Task: estimate the r²SCAN result for Mo segregated to the coincidence interface between Ru(0001) and N-terminated TaN(0001) in the WC structure (one solute per 1.01 nm² of interface, lattice-matched at 16:13 surface cells with a 13.9° twist, mismatch strain of 2.2% and 2.2% taken up by TaN) (remark: not checked against measurements; an idealized interface, with no sites tried inside the TaN).
Answer: segregation energy at the most stable site, relative to a substitutional site in bulk Ru (negative = favorable segregation) -0.88 eV

Task: estimate the PBEsol result for sulfur at the coincidence-lattice interface of ruthenium (0001) with the nitrogen-terminated (111) face of TiN (one solute per 1.01 nm² of interface, lattice-matched at 16:13 surface cells with a 13.9° twist, mismatch strain of 0.3% and 0.3% taken up by TiN) (remark: not checked against measurements; an idealized interface, with no sites tried inside the TiN).
Answer: segregation energy at the most stable site, relative to a substitutional site in bulk Ru (negative = favorable segregation) -1.69 eV

Task: estimate the r²SCAN result for Mn at the (20-21)[1-210] symmetric tilt grain boundary in hcp Ru (substituting on the most open Ru site, one solute atom per 0.72 nm²) (remark: this method missed its lab check).
Answer: segregation energy relative to a substitutional site in bulk Ru (negative = favorable segregation) -0.41 eV

Task: estimate the r²SCAN result for Cr at the coincidence interface between Ru(0001) and β-Si3N4(0001) (solute on the most open Ru site, one per 1.58 nm², 25:3 cell match, 30° rotation, Si3N4 strain 2.6% and 2.6%) (remark: not checked against measurements; an idealized interface, with no sites tried inside the Si3N4).
Answer: segregation energy relative to a substitutional site in bulk Ru (negative = favorable segregation) -0.44 eV

Task: estimate the RPBE result for Al at the coincidence interface of Ru(0001) with Ti(0001) (one solute atom per 1.01 nm², matched at 16:13 surface cells, rotated by 13.9°, Ti strained by 2.2% and 2.2%) (remark: not checked against measurements; an idealized interface, with no sites tried inside the Ti).
Answer: segregation energy at the most stable site, relative to a substitutional site in bulk Ru (negative = favorable segregation) -0.32 eV

Task: estimate the r²SCAN result for In at the coincidence interface of Ru(0001) with O-terminated α-quartz SiO2(0001) (substituting for Ru 0.1 Å from the interface plane, one solute atom per 0.82 nm², matched at 13:4 surface cells, rotated by 13.9°, SiO2 strained by -0.9% and -0.9%) (remark: not checked against measurements; an idealized interface, with no sites tried inside the SiO2).
Answer: segregation energy relative to a substitutional site in bulk Ru (negative = favorable segregation) -1.43 eV

Q: What does r²SCAN give for Mg at the coincidence interface of Ru(0001) with N-terminated wurtzite AlN(000-1) (substituting on the most compressed Ru site, one solute atom per 0.76 nm², matched at 4:3 surface cells, rotated by 30°, AlN strained by 0.5% and 0.5%) (remark: not checked against measurements; an idealized interface, with no sites tried inside the AlN)?
A: The segregation energy relative to a substitutional site in bulk Ru (negative = favorable segregation) is 0.40 eV.

Q: What does RPBE give for silver at the coincidence-lattice interface between Ru(0001) and the Si-terminated (111) face of cubic 3C-SiC (one solute per 0.76 nm² of interface, lattice-matched at 4:3 surface cells with a 30° twist, mismatch strain of 1.4% and 1.4% taken up by SiC) (remark: not checked against measurements; an idealized interface, with no sites tried inside the SiC)?
A: The segregation energy at the most stable site, relative to a substitutional site in bulk Ru (negative = favorable segregation) is -1.00 eV.

Q: What does r²SCAN give for S at the Ru(0001)/bcc Ta(110) coincidence interface (on the most compressed Ru site, 1 solute/0.76 nm², 6:5 surface cells, twisted by 19.5°, Ta strained by 0.2% and -1.8% in plane) (remark: not checked against measurements; an idealized interface, with no sites tried inside the Ta)?
A: The segregation energy relative to a substitutional site in bulk Ru (negative = favorable segregation) is -0.31 eV.